Calculated properties

| compound | symmetry | method | remark | E_form [eV atom⁻¹] |
|---|---|---|---|---|
| V₃C | Pnma | r2SCAN | - | -0.41 |
| Nb₆CoRh | Pm-3 | PBEsol | - | -0.17 |
| Mg₂Y₃Sc | P4/mmm | r2SCAN+SOC | doubtful: it includes the strain energy of another functional's geometry | -0.06 |
| Hf₂Pt₃ | I4/mmm | PET-OMAD-S (machine-learned potential) | - | -1.10 |
| LiLuSTe | P3m1 | AM05 | doubtful: it includes the strain energy of another functional's geometry | -1.49 |
| Mn₃Ga₄ | R-3m | PBEsol | - | -0.08 |
| Nb₈Ru | I4/mmm | PBEsol | - | -0.12 |
| MnIr₃Al₂ | P-3m1 | LDA | doubtful: it includes the strain energy of another functional's geometry | -0.64 |
| ScIr2Ga4 | R-3m | PET-MAD-S 1.6 (machine-learned potential) | - | -0.69 |
| Pt2Co5Cu | Cmmm | r2SCAN | - | -0.04 |
| PdZrWSe₆ | Cm | rev-vdW-DF2 | doubtful: it includes the strain energy of another functional's geometry | -0.61 |
| ZrPtNi₂Pd₂ | Imm2 | TM | - | -0.44 |
| Mn2Si3Ge | Amm2 | PBEsol | - | -0.30 |
| MgScPt | Pnma | r2SCAN+SOC | - | -0.95 |
| SrCaSe₂S₂ | Pnc2 | r2SCAN | - | -1.55 |
| CoNi₃Mn₄ | Im-3m | RPA@PBEsol | doubtful: it includes the strain energy of another functional's geometry | -0.17 |